Computed values

Calculations on La2Zn3InAl4 in Amm2 with DFT-PBEsol yield a lowest q = 0 optical phonon frequency ν_opt (minus sign if imaginary) of 72.91 cm^-1. With DFT-PBEsol, we obtain for MgTiZn in P4/nmm a lowest q = 0 optical phonon frequency ν_opt (minus sign if imaginary) of 104.0 cm^-1. Calculations on Hf2CrMn3 in R-3m with MACE-MPA-0 (machine-learned potential) yield a lowest q = 0 optical phonon frequency ν_opt (minus sign if imaginary) of 129.1 cm^-1. With PBE0+SOC, we obtain for Cd3Zn2S4Se in R3m a lowest q = 0 optical phonon frequency ν_opt (minus sign if imaginary) of 29.40 cm^-1.